DFT results

β-Si3N4 [P63/m], O on N's site next to interstitial O, on the N site with 3 Si neighbours at a mean 1.74 Å, net spin 1 μB at charge -2 and 0 μB at charge -3
functional: HSE06
remark: one charge is never the lowest (negative U); such energies were too low in their lab check
vertical photoionization energy (electron release from charge -3): 2.94 eV
vertical emission energy if radiative (hole capture at charge -3): 2.83 eV

the gas-phase protolysis BBr3 + (CH3)3CNH2 → BBr2NHC(CH3)3 + HBr
functional: transition-state theory with Eckart tunneling on r²SCAN-D4//ωB97X-D3(BJ)
remark: the same calculation in ωB97M-V missed its lab check on rates; overstated, as the saddle lies below the reactants
log10 of the rate constant in cm³ molecule⁻¹ s⁻¹ (100 °C, high-pressure limit): -12.2
log10 of the rate constant in cm³ molecule⁻¹ s⁻¹ (200 °C, high-pressure limit): -12.9
log10 of the rate constant in cm³ molecule⁻¹ s⁻¹ (300 °C, high-pressure limit): -13.3
log10 of the rate constant in cm³ molecule⁻¹ s⁻¹ (400 °C, high-pressure limit): -13.6

amorphous In-Zn oxide (In:Zn = 5:1), O atom (bonded to 3 In at 2.02 to 2.04 Å), defect-free, quenched sample 7
functional: r2SCAN
remark: such values missed their lab check; a learned potential made the glass
quadrupole coupling C_Q of ¹⁷O: 5.75 MHz
field-gradient asymmetry η: 0.14

a free-standing (112) film of 8 cation layers cut from tetragonal (P42/nmc) ZrO2, indexed on a 3.6 × 3.6 × 5.2 Å cell, with 3 × (O replaced by 2 F) on each face per 37 Å² cell
functional: LDA on r²SCAN+rVV10 geometries
remark: not checked against measurements; the bare film is only metastable; it may have no barrier to the lower form; only metastable
energy change from the bare film (per O replaced by 2 F, taking up HF and giving off H2O, negative if favorable): -2.297 eV